Sc2GeSb2Te7 (P-3m1), +2% biaxial strain in the (0001) plane, other dimensions held | r²SCAN+rVV10 (remark: without LO-TO splitting) | maximum zone-center phonon frequency (no LO-TO splitting) 229 cm⁻¹
B3Sb2P (No. 36) | HSE06 hybrid DFT | theoretical band-gap energy 1.53 eV